DFT results

ordered Hf0.5Zr0.5O2 (P-1), Sb_Hf, alloy with an ordered atomic arrangement; DD-RSH-CAM (remark: this method missed its lab check); most positive thermodynamically stable charge state 1 e; lowest charge state that is stable -1 e